Calculated properties

Q: What does HSE06 give for Ca2AlGa7 (#21)?
A: The electronic density of states near the Fermi level (within about 0.4 eV) is 0.198 states/eV per atom.

Q: What does EV93 give for a nanosheet of ZrSn4S10 (#12) (N = 2 layers) (remark: doubtful)?
A: The electron effective mass is 1.21 m₀.

Q: What does r²SCAN give for Ca2ScPd4Ge3 (#115)?
A: The electronic density of states near the Fermi level (within about 0.4 eV) is 0.535 states/eV per atom.

Task: estimate the PBEsol result for the (100) surface of Ti2ZnAl3 (Cmmm) (7.7 Å film).
Answer: workfunction 4.20 eV

Q: What does vdW-DF-cx give for a (0001) film of Mn2Ga2Si (about 10 Å thick (on the ordered crystal's own axes))?
A: The magnetic moment is 0.76 μB per atom.

Task: estimate the LDA result for HfZrRuCo (#216) (remark: doubtful: it includes the strain energy of another functional's geometry).
Answer: formation enthalpy -0.49 eV/atom

Task: estimate the PET-OMat-S (machine-learned potential) result for Pb2TeS (#47).
Answer: volume 31.3 Å³ per atom

Q: What does PBEsol give for substitutional N on the O site (N_O) (6-fold site) in Ca10Bi4O3 (#139) (1/6 substitution) (remark: doubtful)?
A: The energy of substitution is 2.29 eV.

Q: What does r2SCAN+D3(BJ)-ATM give for substitutional Te on the Cl site (Te_Cl) (site 1 of 2) in KNa2YCl6 (#146) (1/18 substitution)?
A: The net μ_spin per cell is 1 μ_B and the largest atomic spin magnetic moment is 0.645 μ_B.

Task: estimate the PBEsol result for a neutral Rh vacancy (next to 11 Pt and 1 Rh) in Rh3Pt13 (Amm2) (32-atom cell).
Answer: electronic density of states near the Fermi level (within about 0.4 eV) 1.514 states/eV per atom

Q: What does r²SCAN give for substitutional Sn on the Zn site (Sn_Zn) in Ca2Mg3Zn (#166) (1/4 substitution)?
A: The cell length a is 6.051 angstrom, the cell parameter along the c axis is 14.84 angstrom, the mean dopant-site bond length (CN = 6) is 3.111 angstrom and the volume change per atom is 0.985 %.

As measured, unstrained Ru (hcp, P63/mmc) has a = 2.699, c = 4.273 Å.
Task: estimate the PBEsol result for Ru (ε_biaxial = +1.6%, strain plane (0001)).
Answer: cell length a 2.732 angstrom and cell parameter along the c axis 4.209 angstrom

Q: What does HSE06 give for HfSnO4 (#113)?
A: The calculated maximum bandgap in the neighbourhood of the Fermi energy is 4.483 eV and the calculated energy gap between occupied and unoccupied states is 4.483 eV.

Task: estimate the MACE-MPA-0 (machine-learned potential) result for LaSc2Al3 (#123).
Answer: K0 67 GPa

Q: What does GW (G0W0@r2SCAN) give for GaAl4BN6 (#143)?
A: The calculated maximum bandgap in the neighbourhood of the Fermi energy is 5.650 eV and the calculated energy gap between occupied and unoccupied states is 5.650 eV.

Task: estimate the HSE06 result for the (110) surface of MgZrZn2 (Fm-3m) (16.1 Å film).
Answer: electronic density of states near the Fermi level (within about 0.2 eV) 0.319 states/eV per atom

Task: estimate the rev-vdW-DF2 result for InGa7PSb7 (Cm).
Answer: calculated energy gap between occupied and unoccupied states 0.017 eV

Q: What does HSE06 give for substitutional S on the Se site (S_Se) in Sc4As3Se (#65) (1/4 substitution)?
A: The electronic density of states near the Fermi level (within about 0.4 eV) is 0.209 states/eV per atom.

Task: estimate the vdW-DF2 result for neutral Li at an interstitial site (Li_i) in H2MnAsO5 (#15) (36 atoms per supercell) (remark: not the ground state).
Answer: net μ_spin per cell 17 μ_B and largest atomic spin magnetic moment 3.995 μ_B

Q: What does LDA give for Sr2ZrAlO6 (#225)?
A: The electronic density of states near the Fermi level (within about 0.4 eV) is 0.487 states/eV per atom.

Q: What does HSE12s give for a (100) slab of Co3PtPd2 (#12) (21.9 Å thick film)?
A: The magnetic moment is 1.31 μB per atom.

Q: What does r²SCAN give for SrPbBaBN3 (#139)?
A: The photon energy at which the absorption coefficient reaches 10 μm⁻¹ is 1.773 eV, the reflectivity R(λ = 589 nm) is 32.82 %, the index of refraction n for 589 nm light is 3.055, the extinction coefficient at 589 nm is 1.321, the index of refraction n for 193 nm light is 1.745 and the extinction coefficient at 193 nm is 1.051.

Q: What does PBEsol give for a neutral Si vacancy (V_Si) in Zr3FeAl3Si2 (#157) (27 atoms per supercell)?
A: The electronic density of states near the Fermi level (within about 0.4 eV) is 0.613 states/eV per atom.

Task: estimate the rVV10 result for substitutional As on the Se site (As_Se) (site 4 of 4) in In3Ga5Te4Se4 (#6) (1/8 substitution).
Answer: energy of substitution 1.09 eV